When Al3MgO [P4/nmm] is calculated with r2SCAN, the formation energy is -1.13 eV per atom.